DFT results

wurtzite aluminum nitride, substitutional carbon impurity at the aluminum site, charge 0, spin 1/2, about Cs symmetry, nucleus: C with 3 N at 1.48 to 1.49 Å, part of the defect and with the most spin / HSE06 hybrid DFT / isotropic ¹³C hyperfine coupling constant 122 MHz / dipolar ¹³C hyperfine coupling constant T (A∥ = a_iso + 2T) 75.3 MHz / N↑ − N↓ in the atom's Voronoi cell 0.640 electrons / PAW-sphere s spin population of the atom 0.031 electrons / p-orbital spin population in the atom's PAW sphere 0.392 electrons
hexagonal lanthanum oxide, substitutional strontium impurity at the lanthanum site / DD-RSH-CAM (remark: this method missed its lab check) / highest thermodynamically stable charge state 2 e / lowest stable charge state -1 e
hydroxylated m-ZrO2(-111) with 4.5 bridging OH/nm², reaction C4H9S* → C4H8 + S* + H* at a full inhibitor layer of butanethiol (bound by BuSH + OH* → C4H9S* + H2O; 3.0 per nm²), 1.33 nm² of surface per supercell / r2SCAN+rVV10 / d_H-O (new bond, product state) 0.97 Å
aqueous [SnF2(H2O)] complex, distorted trigonal pyramidal, singlet / ωB97M-V/SMD//B3LYP-D4 with no outer waters / Sn–F Wiberg BO 0.50 / WBI(Sn–OH₂) 0.30